DFT results

Crystal, Case, Theory, Remark, s-orbital spin population in the atom's PAW sphere [electrons], p-projected spin density integrated over the atomic PAW sphere [electrons], Local d spin magnetization in the PAW sphere [electrons]
amorphous InGaZnO4 cooled from the melt at 3 K/ps, "In atom (neighbours O at 2.07, 2.16, 2.20 and 2.59 Å; nearest metal Zn at 3.30 Å; 2.13 Å from the defect) with the most spin in its sphere at an O vacancy holding two H (charge +1; as H2; the missing O was bonded to 1 In, 1 Ga and 1 Zn; nearest metals In at 2.1 Å, Zn at 2.4 Å, Zn at 2.9 Å, Ga at 3.0 Å and Ga at 3.2 Å)", HSE06 on r²SCAN geometries, a learned potential made the glass; it may ionize in a larger cell; this form is never the stable one in HSE06, 0.240, 0.075, 0.009